We ran AM05 on Cd8S7Se in P3m1 and found that its calculated direct gap Eg,dir is 0.680 eV.

When WMoO6 in P21/m (+2% biaxial strain in the (001) plane) is calculated with DFT-PBE, the a is 6.839 Å, the length of lattice vector b is 5.436 Å, the length of lattice vector c is 6.576 Å, the ρ_calc is 5.273 g/cm^3, the nearest-neighbor distance averaged over all atoms is 1.828 Å and the shortest Mo nearest-neighbour distance is 1.724 Å.

When cinnabar mercuric telluride is calculated with DFT (r2SCAN), the CBM effective mass is 0.45 m_0. Measurements on HgTe (phase not stated) find an electron mass of 0.03 m_e (bulk, approximate value).

When Ta2NbN3 in P-6m2 is calculated with MACE-MPA-0 (machine-learned potential) (remark: without LO-TO splitting), the highest Γ-point phonon frequency is 549 cm^-1.

We ran DFT-PBEsol on ditantalum nitride in P-3m1 (-3.6% uniaxial strain along [0001], other dimensions held) and found that its calculated band gap is 0.00 eV. Experiment gives unstrained Ta2N (hexagonal, P63/mmc) a band gap of 0 eV (metallic, no gap).

When SrAl2HfO6 in R32 is calculated with SevenNet-l3i5 (machine-learned potential), the lowest zone-centre optic mode frequency (negative when imaginary) is -230.1 cm^-1.

When AlInO3 in R-3c is calculated with DFT-PBEsol, the mean atomic volume is 10.0 Å³/atom.

We ran PET-OMat-S (machine-learned potential) on HfMoN2 in P-3m1 (-3% biaxial strain in the (0001) plane) and found that its mean atomic volume is 10.6 Å³/atom.

We ran PBE+D3(BJ) on HfZr3S2Se6 in Pm (+1.5% uniaxial strain along [010]) and found that its a is 6.391 Å, its length of lattice vector b is 3.763 Å, its length of lattice vector c is 11.96 Å, its ρ_calc is 5.718 g/cm^3, its nearest-neighbor distance averaged over all atoms is 2.613 Å and its shortest Hf nearest-neighbour distance is 2.544 Å.

When Sn5GeSi4 in Imm2 (-3% biaxial strain in the (001) plane) is calculated with DFT (LDA), the mean atomic volume is 25.6 Å³/atom.

When W4Mo in Fmmm is calculated with DFT-PBE, the mean atomic volume is 16.1 Å³/atom.

When CdI2-type magnesium iodide in P-3m1 (+1.12% shear strain between [1-100] and [11-20]) is calculated with GW (G0W0@LDA), the calculated band gap is 5.07 eV.